DFT results

PET-OMAD-S (machine-learned potential) run on Cd1 S2 Zn1 [P-4m2] finished: energy of mixing from ZnS and CdS in the F-43m structure = 14.96 meV/atom
hybrid DFT (HSE06) run on ZnCd3S4 [P-43m] (remark: doubtful: it includes the strain energy of another functional's geometry) finished: energy of mixing from ZnS and CdS in the F-43m structure = 10.61 meV/atom
DFT-LDA run on Cd1 S4 Zn3 [P-43m] (remark: doubtful: it includes the strain energy of another functional's geometry) finished: energy of mixing from ZnS and CdS in the F-43m structure = 15.29 meV/atom